{"compound": "step Ru(acac)2(CO)₂* → Ru(acac)2(CO)* + CO* on the (0001) face of ruthenium precovered by 12.6 Si atoms per nm²", "system": "1.59 nm² cell, acac: acetylacetonate", "method": "harmonic transition-state theory on rev-vdW-DF2", "remark": "this method missed its lab check on clean surfaces' barriers; the layer has a lower arrangement that the search missed; the search may have missed a lower arrangement of the layer; DFT didn't follow the whole path; may be too fast, as any rise to the separated fragments isn't counted", "log10 of the reactive sticking probability at 300 °C": -7.0}
{"compound": "elementary step *O₃ → *O₂ + *O on Rh(211) in the presence of 1.7 adsorbed MeCp per nm²", "system": "1.78 nm² cell", "method": "harmonic transition-state theory on r²SCAN+rVV10//rev-vdW-DF2", "remark": "the same calculation in rev-vdW-DF2 missed its lab check on clean surfaces' barriers; the layer has a lower arrangement that the search missed; no saddle was found on the path; the slab's lower magnetic state isn't used", "base-10 logarithm of the reaction probability per incident gas molecule at 300 °C, if not blocked by the layer": 0.0}
{"compound": "the reaction MoOCl4* → MoCl4* + O* on Mo(321) precovered with 5.4 Al per nm²", "system": "1.11 nm² cell", "method": "harmonic transition-state theory on RPBE//rev-vdW-DF2", "remark": "may be too fast, as any rise to the separated fragments isn't counted", "log10 of the reactive sticking probability at 300 °C": 0.0}
{"compound": "reaction Ir(C2H4)2(Cp)* → Ir(C2H4)2* + (Cp)* on Ir(111) precovered with 5.6 NH per nm²", "system": "1.61 nm² cell", "method": "harmonic transition-state theory on RPBE//rev-vdW-DF2", "remark": "counts from the reactant's rearranged layer; the search may have missed a lower arrangement of the layer; a lower path, on which other bonds change too, may exist; the saddle is mainly another motion than the bond's breaking; may be too fast, as any rise to the separated fragments isn't counted", "base-10 logarithm of the reaction probability per incident gas molecule at 300 °C, if not blocked by the layer": -28.9}